crystal	space group	theory	m_h* along c [m_e]	b-axis hole effective mass [m_e]
TiFr2S3	#63	r2SCAN+rVV10	0.35	9.5